In1 Li2 Mg1 (Fm-3m, no. 225) | r2SCAN + Boltzmann transport (remark: this method missed its lab check) | electron mean free path λ at 295 K, from the ρλ product and the phonon-limited resistivity: 13.3 nm | current-weighted electron mean free path at 295 K: 14.1 nm
alpha-quartz silicon dioxide, magnesium–carbon defect pair (Mg_Si–C_O), charge -1, spin 1/2, about C1 symmetry, nucleus: Si with 3 O at 1.63 to 1.65 Å and 1 C at 1.79 Å, 1.79 Å from the atom with the most spin | PBEsol on HSE06 geometries | atomic spin population (Voronoi partitioning): 0.061 electrons
amorphous TiO2 film surface with an areal OH density of 4.1/nm², reaction MoCl5 → MoCl4* + Cl* at a full inhibitor layer of bis(dimethylamino)dimethylsilane (bound by SiMe2(NMe2)2 + H* → SiC4H12N* + C2H7N; 2.0 per nm²), in-plane cell area 1.46 nm², pressure of the gas 10 Pa | transition-state theory on r2SCAN+rVV10 (remark: not checked against measurements; one patch of a glass that a learned potential made; the adsorbed precursor is ionized, so this holds only at about one per cell; with estimated vibrations) | log10 of the prefactor of the reaction from the adsorbed state in s⁻¹ at 400 °C: 11.2 | decadic logarithm of the rate coefficient in s⁻¹ for reaction out of the adsorbed state at 400 °C: 9.1
the gas-phase reaction HfCp(OH)3 → HfCp(OH)2 + OH | ωB97M(2)//PBE0-D3(BJ) (remark: not checked against measurements) | BDE at 298 K: 514.8 kJ mol⁻¹
gas-phase dissociative electron attachment e⁻ + Ir(MeCp)(C2H4) → Ir(MeCp)⁻ + C2H4 | ωB97M-V//ωB97X-D3(BJ) (remark: not checked against measurements) | thermochemical threshold Eth(0 K): 1.89 eV
aqueous cleavage of the Si-Cl bond of Si(OSiH3)(OH)2-Cl (a cluster model of SiO2 with leftover Cl) by water, 3 additional explicit water molecules, pure water, associative pathway, not the lowest one found | DLPNO-CCSD(T)/CBS//B3LYP-D4 plus ωB97M-V/SMD solvation (remark: this method missed its lab check) | free energy of activation ΔG_act (25 °C, max. rise from reactants or any prior minimum): 45.6 kJ mol⁻¹
surface reaction COOH* → CO2* + H* on the Si-terminated PtSi(011) surface (axes b < a < c) | RPBE//rev-vdW-DF2 | reaction barrier measured from the adsorbed reactant: 1.04 eV
InGaZnO4 (amorphous), Zn atom (neighbours O at 1.88, 1.91, 1.98 and 2.06 Å; nearest metal In at 2.92 Å; 2.21 Å from the defect) at interstitial H (charge +1; as a hydroxyl; nearest metals Zn at 2.2 Å, In at 2.5 Å, In at 2.6 Å, Ga at 2.6 Å and In at 2.7 Å) | LAK ΔSCF on r2SCAN geometries (remark: not checked against measurements; a learned potential made the glass; without the cell's charged background, about 0.2 eV higher per unit of positive charge) | Zn 2p BE shift vs. mean Zn BE of the defect-free film: 0.51 eV
β-silicon nitride, antimony atom occupying a silicon lattice site (Sb_Si), M_tot = 1 μ_B at q = 0, M_tot = 0 μ_B at q = -1, metastable state at q = -1 | r2SCAN + one-dimensional multiphonon theory with HSE06 coupling (remark: one charge is never the lowest (negative U); depends on where the coupling is taken; such values missed their lab check badly, and real capture can be far faster) | σn(T = 300 K) for direct multiphonon capture of an electron at a defect of charge 0: 1.4e-15 cm²
bare Co(0001), ordered monolayer of the thiol C11H24S (R-SH → RS* + ½ H2, R = undecyl), 3.81 molecules per nm², 1 per cell | rev-vdW-DF2 (remark: this kind of calculation missed its lab check) | molecular layer thickness, taken as the vertical distance from the uncoated surface's top atom to the layer's top atom, H not counted: 11.6 angstrom
gas-phase dissociation C5F10O⁺ → CF3C(O)C(CF3)2⁺ (as loosely held pieces) + F, parent molecule: perfluoro(3-methyl-2-butanone) | ωB97M-V//ωB97X-D3(BJ) (remark: not checked against measurements) | energy of dissociation at 0 K: 0.99 eV
a free-standing (111) film of 5 cation layers cut from non-polar orthorhombic (Pbcn) Hf0.5Zr0.5O2, indexed on a 4.9 × 5.7 × 5.2 Å cell, Hf and Zr in alternate planes, bare | one-shot HSE06 on r2SCAN+rVV10 orbitals and geometries (remark: this method missed its lab check; it may have no barrier to the lower form; only metastable; the k-mesh can miss a band edge) | IE from the bulk valence band edge (higher-E_vac face): 8.56 eV | ionisation energy from the bulk band edge (face with the lower vacuum level): 8.40 eV
wurtzite GaN with Lu on 16.7% of the cation sites, (0001) film at +2% biaxial strain, one quasi-random Ga40Lu8N48 cell, uniform polarization reversal through the layered hexagonal structure | HSE06 on r2SCAN+rVV10 geometries (remark: not checked against measurements) | activation barrier for ferroelectric switching: 373.3 meV per formula unit
H impurity at the fcc Rh Σ9 (221)[1-10] symmetric tilt GB, solute coverage 1.15 atoms/nm² | RPBE (remark: the same calculation in r2SCAN missed its lab check) | minimum segregation energy over all sites, relative to the most stable bulk Rh site (negative if bound): -0.27 eV
gaseous Sc(OH), name: hydroxoscandium | binary-encounter-Bethe (BEB) theory on Hartree-Fock orbitals with an ωB97M-V threshold (remark: not checked against measurements; its ionization threshold is unsure; Hartree-Fock's electronic state may differ from DFT's; spin-contaminated) | total ionization cross section at an incident electron energy of 8 eV: 1.26 Å² | total ionization cross section at an incident electron energy of 10 eV: 2.42 Å² | total ionization cross section at an incident electron energy of 12 eV: 3.28 Å² | total ionization cross section at an incident electron energy of 15 eV: 4.27 Å² | total ionization cross section at an incident electron energy of 20 eV: 5.51 Å² | total ionization cross section at an incident electron energy of 30 eV: 6.74 Å²
aqueous deprotonation reaction [Ni(H2PO4)(H2O)5]⁺ → [Ni(HPO4)(H2O)5] + H⁺, ligand, in any protonation state: phosphate | ωB97M-V/SMD//B3LYP-D4 with no outer waters and a literature proton hydration energy (remark: this method missed its lab check; the method's mean absolute error on like measurements is 4.1 log units) | acid dissociation exponent at 25 °C: 3.1 | ΔrG° at 25 °C: 17.7 kJ mol⁻¹
substitutional Ti at the Al site 4.1 Å below the Al/Co-terminated CoAl(110) surface | RPBE on rescaled rev-vdW-DF2 geometries (remark: the same calculation in rev-vdW-DF2 missed its lab check on pure metals) | substitution energy E_sub (Ti on the Al site, elemental solid reference states): -0.01 eV
the reaction RuCl2(CO)* → RuCl2* + CO* on Ru(0001) | RPBE//rev-vdW-DF2 (remark: this method puts whole depositions too far uphill) | reaction energy with each species adsorbed separately: -0.68 eV
elementary step MoO(OH)Br2* + * → MoO2Br2* + H* on tetragonal MoSi2(112) with Si termination | optB88-vdW//rev-vdW-DF2 (remark: the same calculation in rev-vdW-DF2 missed its lab check; the surface itself rearranges; the saddle is mainly another motion than the bond's breaking; further bonds break past the saddle) | reaction barrier measured from the adsorbed reactant: 1.15 eV
pseudomorphic Zn/W(110) | r2SCAN+rVV10 | lower principal misfit strain (positive if stretched) (against its own hcp (0001)): -0.5 % | higher principal misfit strain (positive if stretched) (against its own hcp (0001)): 21.9 % | biaxial strain ε vs. bcc (110) at equal volume per atom (tensile > 0): 3.6 %
Ga–P oxidation by H2O2(aq) in GaP modeled as the GaCl2(H2O)-PH2 cluster, with 3 extra water molecules treated explicitly, 1 mol L⁻¹ etchant, oxidation via a multistep mechanism | PBE0-D3(BJ)/SMD//B3LYP-D4 (remark: this method missed its lab check; includes the metal's uptake of water; the metal may hold too few waters) | Gibbs free energy of the reactant complex relative to the separated reactants at 25 °C: 0.8 kJ mol⁻¹ | Gibbs energy of the first transition state relative to the separated reactants (P-O forms, O-O breaks and H transfer, 25 °C): 80.1 kJ/mol | Gibbs energy of the first intermediate relative to the separated reactants (with the bond whole and no new group other than water on the metal after the oxidant has split, 25 °C): -335.7 kJ/mol | Gibbs energy of the second intermediate relative to the separated reactants (with the bond whole and no new group other than water on the metal after the oxidant has split, 25 °C): -320.9 kJ/mol | ΔG‡ for Ga-O bond formation via TS3 measured from the separated reactants at 25 °C: -301.8 kJ mol⁻¹ | Gibbs energy of the third intermediate relative to the separated reactants (with the bond whole and a new group other than water on the metal after the oxidant has split, 25 °C): -308.3 kJ/mol
SiH3Cl adsorbate on the Si termination of HfSi(210) (axis convention b < c < a) | rev-vdW-DF2 | zero-point energy change on adsorption (ΔZPE): 0 eV | net atoms-in-molecules (AIM) charge of the adsorbate: -0.81 e | Δφ on adsorption at 1.07 nm² per adsorbate: 0.18 eV | highest adsorbate normal-mode frequency (harmonic approximation): 2153 1/cm
the gas-phase silylation Ta((CH3)3CN)(N(CH3)2)3 + Si2H6 → Ta((CH3)3CN)(N(CH3)2)2(SiH3) + SiH3N(CH3)2 | transition-state theory with Eckart tunneling on ωB97M-V//ωB97X-D3(BJ) (remark: not checked against measurements) | common logarithm of the limiting high-pressure reaction probability per collision at 100 °C: -14.9 | common logarithm of the limiting high-pressure reaction probability per collision at 200 °C: -13.2 | common logarithm of the limiting high-pressure reaction probability per collision at 300 °C: -12.0 | common logarithm of the limiting high-pressure reaction probability per collision at 400 °C: -11.2
hydrogenated amorphous silicon carbon nitride (SiCN:H) with 21 at.% H (model composition Si46N32C26H28), reaction Si-C + H2O → Si-OH + H-C of one molecule with one Si-C bond, at one 1.92 Å bond picked for a low transition state, with the attacked Si bonded to 1 H, 1 N and 2 C, and the leaving C to 1 H and 3 Si at angles of 97°, 112° and 133° to the bond | PBE0-D3(BJ) on r2SCAN+rVV10 geometries (remark: the same calculation in r2SCAN+rVV10 missed its lab check on reaction energies; the glass is a bond-switching model; this glass's gap and easiest reactions may be those of defects) | ΔE_rxn (vs. free molecule + empty glass, negative = favourable): -1.31 eV
gas-phase reaction La(nacnac)3 → La(nacnac)2 + nacnac, nacnac: N,N'-dimethyl-2,4-pentanediiminato | a collision-limit estimate on ωB97M-V//PBE0-D3(BJ) (remark: not checked against measurements; the functionals disagree widely) | log10 of an upper bound on the high-pressure rate constant in s⁻¹ at 200 °C: -30.2 | log10 of an upper bound on the high-pressure rate constant in s⁻¹ at 300 °C: -21.2 | log10 of an upper bound on the high-pressure rate constant in s⁻¹ at 400 °C: -14.9
a-In–Ga–Zn–O with cation ratio In:Ga:Zn = 1:3:6, O atom (neighbours Ga at 1.92 Å (which has 4 O), Zn at 1.99 Å (4 O), Zn at 2.01 Å (4 O), Zn at 2.07 Å (4 O); 2.55 Å from the defect) at an O vacancy (charge +2; the missing O was bonded to 4 Zn; nearest metals Zn at 2.2 Å, Zn at 2.3 Å, Zn at 2.5 Å, Zn at 2.6 Å and Zn at 2.7 Å), 1 eV smearing, energy calibration from the experimental ZnO peak position | LAK with a full core hole on r2SCAN geometries (remark: such values missed their lab check; a learned potential made the glass) | E_onset (O K-edge, σ = 0.25 Mb): 532.03 eV | center of mass of the O K-edge XAS spectrum between 528 and 548 eV: 538.52 eV | O K-edge XAS peak position (1st of 3 peaks): 534.9 eV | O K-edge NEXAFS peak energy (2nd peak out of 3): 537.6 eV | hν at O K-edge XAS peak 3 of 3: 542.8 eV
B-Ta2O5 (C2/c), W on Ta's site | HSE06 (remark: spin-orbit coupling matters here, and is left out; less sure for a partly filled d or f shell; the host's gap is unsure) | (+/0) level relative to the valence band maximum: 3.68 eV | (+/0) level's depth below the conduction band minimum: 1.08 eV
vapor-phase conversion of Al(C2H5)3 and OH into Al(CH3CH)(C2H5)2 and H2O by an abstraction mechanism | ωB97X-D3(BJ) | partial atomic charge (Hirshfeld) on Al in product 1: 0.53 e | length of the newly formed O–H bond in the second product: 0.96 angstrom | MBO of the newly formed O–H bond in product 2: 1.00 | Hirshfeld atomic charge of O in the second reaction product: -0.33 e
the gas-phase ion-pair formation e⁻ + HNMe2 → NMe2⁺ + H⁻ + e⁻, parent molecule: dimethylamine | ωB97M-V//ωB97X-D3(BJ) (remark: not checked against measurements; a ground state's spin is unsure; the ion is taken intact, though it has a lower isomer) | thermochemical threshold Eth(0 K): 11.98 eV
amorphous oxide of In and Zn in the atomic ratio 5:1, In atom (with a share of the trapped electrons; neighbours O at 2.19, 2.20, 2.27, 2.40 and 2.57 Å; nearest metal In at 2.99 Å; 1.76 Å from the defect) at an O vacancy (charge 0; the missing O was bonded to 4 In; nearest metals In at 1.8 Å, In at 2.0 Å, In at 2.8 Å, In at 2.8 Å and In at 3.7 Å) | r2SCAN ΔSCF (remark: not checked against measurements; a learned potential made the glass; the structure isn't a minimum in HSE06; it may ionize in a larger cell; includes a lasting rearrangement of the glass) | In 3d BE shift vs. mean In BE of the defect-free film: -0.28 eV
gaseous pyridine, C atom (bonded to H and 2 C; the lower in binding energy of 2 such; one of 2 alike), isolated molecular species | r2SCAN ΔSCF on r2SCAN+rVV10 geometries | C 1s core ionization energy (vacuum-level reference, calibrated using one measured peak): 290.70 eV | ΔBE(C 1s) vs. gas-phase CH4 (reference C bonded to 4 H): -0.14 eV | initial-state contribution to the C 1s core-level shift relative to C bonded to 4 H in gas-phase CH4: 1.06 eV | screening term in ΔEB(C 1s) relative to C bound to 4 H in CH4(g): -1.20 eV
TiN (titanium mononitride), migration of the F_N–V_N pair, path: the lowest for long-range travel | RPBE (remark: not checked against measurements) | activation barrier for hopping: 2.38 eV